{"formula": "SeZn", "sg": "F-43m", "case": "coherent (111) twin boundary, a rotation twin, under 2% tensile biaxial strain in the plane", "xc": "r2SCAN", "remark": "not checked against measurements", "planar fault energy [mJ/m²]": 11.8}
{"formula": "the reaction Al(CH3CH(CH2)CH3)3* + RhCl(CO)2* → Al(CH3CH(CH2)CH3)3Cl* + Rh(CO)2* on Al/Rh-terminated RhAl(110)", "xc": "rev-vdW-DF2", "remark": "this method missed its lab check; only an estimate, as no saddle converged", "reaction barrier referenced to the separately adsorbed reactants [eV]": 1.30}
{"formula": "CClBr2 + H⁺ + 2e⁻ channel in the electron ionization of gas-phase CHClBr2", "xc": "B2GP-PLYP-D3(BJ)//ωB97X-D3(BJ)", "remark": "this method's mean absolute error is over its lab check's limit", "reaction threshold energy from thermochemistry at 0 K [eV]": 17.45}
{"formula": "Al at the (11-23)[1-100] symmetric tilt grain boundary in hcp Ru", "case": "substituting for Ru, 3.63 solute atoms per nm²", "xc": "PBEsol + Landauer transport", "remark": "the same calculation in r2SCAN missed its lab check on pure metals' clean boundaries; may not be converged", "excess specific resistance relative to the clean boundary [fΩ m²]": 0.012, "areal resistance [fΩ m²]": 0.660, "mean reflection coefficient for electrons [%]": 53.3, "G/A (Landauer) [×10¹⁵ S/m²]": 0.8085}
{"formula": "a single Rh adatom on Rh(111) under 1.5% of biaxial tension", "xc": "r2SCAN+rVV10", "remark": "not checked against measurements; functionals disagree on its spin; the slab's magnetism may be an artefact", "lowest hopping diffusion barrier [eV]": 0.181}
{"formula": "diamond cubic Si", "sg": "Fd-3m", "case": "Mg_Si center, charge +1, Td symmetry", "xc": "RPBE at r2SCAN's lattice", "average distance between the defect Mg and its 4 neighbouring Si atoms in a supercell of 64 lattice sites sampled at a single k-point [Å]": 2.599}
{"formula": "the gas-phase ion-pair formation e⁻ + SiCl2(NiPr2) → SiCl2⁻ + NiPr2⁺ (rearranged) + e⁻", "xc": "PBE0-D3(BJ)//ωB97X-D3(BJ)", "remark": "not checked against measurements", "reaction threshold energy from thermochemistry at 0 K [eV]": 6.11}
{"formula": "OH⁻-mediated Sn–O bond scission in the SnO2 model cluster Sn(OH)3-OSn(OH)3 in water", "case": "4 further explicit waters, etchant at 1 mol/L, hydrolysis", "xc": "ωB97M-V/SMD//B3LYP-D4", "remark": "this method missed its lab check; the metal has fewer neighbors than in many solids, so may react far more easily than its film; the metal may hold too few waters; ωB97M-V's barriers on metals are below measured ones; forms with a further bridge, which can be much lower, were left out", "Δ‡G at 25 °C (greatest increase from the reactants or any preceding local minimum) [kJ/mol]": 44.0, "decadic logarithm of the Eyring–Polanyi rate per bond in s⁻¹ at 25 °C with etchant at 1 mol dm⁻³": 5.1}
{"formula": "gaseous NbF4(C2H4)", "case": "name: (ethylene)tetrafluoroniobium", "xc": "ωB97M-V//ωB97X-D3(BJ)", "remark": "not checked against measurements", "adiabatic ionization potential [eV]": 7.73}
{"formula": "low-density a-InGaZnO4 (ρ = 5.24 g/cm³)", "case": "O atom (bonded to 3 In; 3.18 Å from the defect) at interstitial H (charge -1; as a hydroxyl; nearest metals In at 2.6 Å, In at 2.6 Å, Ga at 2.7 Å, Ga at 2.8 Å and In at 2.8 Å)", "xc": "HSE06 on r2SCAN geometries", "remark": "such values missed their lab check; a learned potential made the glass; metals trap two of the electrons, and in HSE06 such forms are almost never as stable as charge +1", "¹⁷O C_Q [MHz]": 5.56}
{"formula": "Mo(N(CH3)2) adsorbed on Si-terminated hexagonal MoSi2(10-11)", "xc": "rev-vdW-DF2", "remark": "this method missed its lab check", "formation energy referenced to solid Mo and gas-phase CH4, NH3 and H2 [eV]": 1.43}
{"formula": "β-Si3N4(0001) with 6.0 NH2/nm² and 6.0 NH/nm²", "case": "band of the wag of CH2 bonded to two C (one mode per cell) at the reacting site after the step N-H* + Si(nPr)Cl3 → N-Si(nPr)Cl2* + HCl, 1.5 nm² cell", "xc": "r2SCAN+rVV10", "remark": "such values missed their lab check in r2SCAN+rVV10; the product may have lower forms", "harmonic frequency [cm^-1]": 1360}
{"formula": "amorphous SiO2 surface at a coverage of 4.1 Si-CH3 groups per nm²", "case": "C atom (in C5H2F6O2; bonded to 2 C and O) of reacted hexafluoroacetylacetone (enol) (turned into C6H5F6O2 (with CH3 from the slab, on Si)), coverage 0.69 per nm²", "xc": "r2SCAN+rVV10", "remark": "one small patch, and a learned potential made the glass; other products may be lower", "shortest C–C bond length [Å]": 1.34, "maximum C–C bond length [Å]": 1.51, "C-O bond distance [Å]": 1.34, "vertical position with respect to the top non-H surface atom prior to adsorption [Å]": -1.0}
{"formula": "gaseous SeF⁺", "case": "triplet, cation of: selenium monofluoride", "xc": "ωB97X-D3(BJ)", "d(Se–F) [Å]": 1.657}
{"formula": "clean W(110)", "case": "reaction HfCp2Cl2 → C10H9Cl2Hf* + H* (by C-H scission; HfCp2Cl2 = dichlorobis(cyclopentadienyl)hafnium) at a full inhibitor layer of (dimethylamino)trimethylsilane (bound by SiMe3(NMe2) → SiC5H14N* + ½ H2; 2.0 per nm²), 1.48 nm² cell", "xc": "rev-vdW-DF2//r2SCAN+rVV10", "remark": "not checked against measurements; the inhibitors move aside, over an unknown barrier", "energy of the adsorbed products relative to the separated reactants [eV]": -0.91}
{"formula": "GaAs (F-43m) with 6.25% of the Ga atoms replaced by Be (1.4×10²¹ cm⁻³)", "case": "periodic array of neutral dopants, at the undoped r2SCAN lattice, no spin-orbit coupling", "xc": "r2SCAN", "remark": "the same calculation in HSE06 missed its lab check", "ΔEBM (pristine host, rigid-band model, equal hole density) [eV]": 0.641, "hole optical mass from rigid-band filling of the pure host to the same carrier concentration [m_0]": 0.435, "bare plasma frequency ωp of the pristine host under rigid-band p-type doping to the same carrier density [eV]": 2.09}
{"formula": "clean Cu(100)", "case": "aniline adsorbed, 1.01 nm² cell", "xc": "r2SCAN+rVV10", "non-dissociative adsorption energy (negative if bound) [eV]": -1.43}
{"formula": "F_O defect in a-In-Ga-O (In/Ga = 1/1)", "case": "mean over sites, Fermi level at the conduction band minimum, against ½F2 and ½O2", "xc": "HISS", "remark": "a learned potential made the glass; not checked against measurements; some sites trap no further electrons; some of its traps are shallow in r2SCAN, and may ionise in a larger cell", "ΔEf (charge -1) [eV]": 0.66}
{"formula": "strontium-doped HfO2 in the polar Pca2_1 phase, Sr on 9.38% of cation sites with compensating V_O on 4.69% of O sites", "case": "stress-free, one quasi-random Hf29Sr3O61 cell, single domain, axis 1 the long one and 3 along the polarization as counted from fluorite", "xc": "r2SCAN", "remark": "not checked against measurements; the polar phase is strongly distorted", "piezoelectric coefficient e31 [C m⁻²]": 0.03, "piezoelectric coefficient e32 [C m⁻²]": -0.57, "piezoelectric coefficient e15 [C m⁻²]": 0.43, "piezoelectric coefficient e24 [C m⁻²]": 0.76}
{"formula": "glassy In2O3", "case": "metal with a share of the trapped electrons at an O vacancy holding one H (charge -1; with two electrons trapped on metals)", "xc": "LAK on r2SCAN geometries", "remark": "such values missed their lab check, which had only other elements; a learned potential made the glass; most sites may ionize in a larger cell; some sites include a lasting rearrangement of the glass; most sites are probably less stable than at charge +1", "average magnitude of C_Q = e²qQ/h for ¹¹⁵In over 5 sites where the species is In [MHz]": 248, "lower end of the range of ¹¹⁵In C_Q magnitudes at 5 indium sites [MHz]": 171, "unsigned quadrupolar coupling C_Q of the ¹¹⁵In nucleus, greatest value among 5 sites where the species is In [MHz]": 393, "site-to-site variation in the absolute ¹¹⁵In quadrupole coupling constant C_Q (1σ, 5 indium sites) [MHz]": 86}
{"formula": "amorphous In-Zn oxide (In:Zn = 1:1)", "case": "In atom (bonded to 5 O at 2.13 to 2.22 Å), defect-free, quenched sample 4", "xc": "LAK on r2SCAN geometries", "remark": "such values missed their lab check, which had only other elements; a learned potential made the glass", "¹¹⁵In C_Q [MHz]": 241}
{"formula": "Mg_Ti–V_O defect dipole at a (100) 180° ferroelectric domain wall in tetragonal PbTiO3", "case": "with a and b clamped to SrTiO3, charge 0, defect at (0.5, 0.5, 0.5) and (0.5, 0.5, 0) of the non-polar parent's cell, one defect per 65 Å² of wall, wall moving held flat", "xc": "HSE06 on r2SCAN+rVV10 geometries", "remark": "not checked against measurements; may not be converged with the cell's length", "pristine-wall migration barrier for the same area of wall [eV]": 0.402}
{"formula": "gas-phase reaction LaCl2(NMe2) → LaCl2 + NMe2", "xc": "ωB97M-V//PBE0-D3(BJ)", "remark": "not checked against measurements", "BDE_298 [kJ/mol]": 372.8, "Gibbs energy change on reaction at 298 K and 1 bar [kJ/mol]": 322, "Gibbs energy change on reaction at 500 K and 1 bar [kJ/mol]": 285, "Gibbs energy change on reaction at 700 K and 1 bar [kJ/mol]": 249}
{"formula": "otherwise H-saturated Ge(110) surface", "case": "band of the antisymmetric Si-Cl stretch of Cl bonded to Si (one mode per cell) at the reacting site after the step SiH2Cl2(g) → SiHCl2* + H* (at two bonded surface atoms (bare Ge and bare Ge)), 1.4 nm² cell", "xc": "rev-vdW-DF2", "remark": "the product may have lower forms", "harmonic frequency [cm^-1]": 530}